CuO6WZn2 (P1), neutral oxygen-site vacancy (V_{O}) (site 1 of 6), 30 atoms per supercell by DFT (PBEsol) → net spin moment of the cell 1 μB, largest spin moment on one atom 0.387 μB
H6KRuY (F-43m), strontium at the potassium position (Sr_{K}), 1 in every 8 substituted by DFT (r2SCAN) (remark: doubtful: the moment doesn't fit the electron count, so bands are partly filled on this k-mesh) → net spin moment of the cell 0.778 μB, largest spin moment on one atom 0.041 μB